First-principles data

WSn3S6Te2 (space group P3m1), on the lattice of WMo3S6Te2 by DFT-HSE06 -> computed band gap 0.0 eV
InMoHf₂ (space group No. 123) by DFT-HSE06 -> computed band gap 0.0 eV